Computed values

Task: estimate the r2SCAN meta-GGA result for a Cd1 Ga2 Hf1 O6(11-20) slab (P-3m1, #164) (5.1 Å film).
Answer: electron affinity 3.49 eV

Task: estimate the GGA-PBEsol result for a Br1 Ca1 I2 Rb1(010) slab (P21/m, #11) (6.9 Å film).
Answer: electron affinity 2.50 eV

Q: What does rVV10 give for an atomically thin sheet of Pt1 Se4 Te1 (C2/m, #12) (3 layers)?
A: The work function is 5.17 eV.

Q: What does PET-MAD-S 1.6 (machine-learned potential) give for the (001) surface of HfTiAuN (Cmcm) (6.4 Å film)?
A: The surface energy is 1.90 J/m².